YCuSe2 in P21/c, Hf substituting for Y, 1 in 8
functional: GGA-PBEsol
substitution energy E_sub: 2.50 eV